Simulation summary

* RbK2Tl2In2I7 (I4/mmm), interstitial H: the study of a defect (r2SCAN, against HSE06's band edges) formation energy of interstitial H⁺ at the valence-band top 0.99 eV
* Cu2HgSnTeSe3 (Cm), interstitial H: r2SCAN+rVV10, against HSE06's band edges formation energy of interstitial H⁺ at the valence-band top 1.21 eV
* orthorhombic TaI2Cl2 (Immm), H_i defect: the study of a defect (r2SCAN+rVV10, against HSE06's band edges) formation energy of interstitial H⁺ at the valence-band top 0.61 eV, defect's formation energy in mid-gap, under the growth that favours it 1.61 eV
* trigonal Cd3Sn2TeI6Br2 (P-3m1), H_i defect: r2SCAN+rVV10, against HSE06's band edges formation energy of interstitial H⁺ at the valence-band top 1.88 eV
* monoclinic ZnIr2S4 (C2/m), H_i defect: the study of a defect (r2SCAN, against HSE06's band edges) formation energy of interstitial H⁺ at the valence-band top 0.52 eV, defect's formation energy in mid-gap, under the growth that favours it 1.14 eV
* AgCd2GaSe2S2 (Cm), interstitial H: r2SCAN+rVV10, against HSE06's band edges formation energy of interstitial H⁺ at the valence-band top 0.31 eV
* orthorhombic In4Se3 (tetraindium triselenide) (Pnnm), H_i defect: r2SCAN+rVV10, against HSE06's band edges formation energy of interstitial H⁺ at the valence-band top 0.75 eV
* tetragonal ordered InSb0.5P0.5 (I-42d), H_i defect: r2SCAN, against HSE06's band edges formation energy of interstitial H⁺ at the valence-band top 0.99 eV
* Ho3PON4 (I4/mcm), interstitial H: the study of a defect (r2SCAN, against HSE06's band edges) formation energy of interstitial H⁺ at the valence-band top -0.39 eV, defect's formation energy in mid-gap, under the growth that favours it 0.97 eV
* monoclinic Sc2O2Te (P2_1/m), H_i defect: r2SCAN+rVV10, against HSE06's band edges formation energy of interstitial H⁺ at the valence-band top 1.41 eV
* Dy2Se2S (Immm), interstitial H: the study of a defect (r2SCAN+rVV10, against HSE06's band edges) formation energy of interstitial H⁺ at the valence-band top 0.06 eV, defect's formation energy in mid-gap, under the growth that favours it 0.93 eV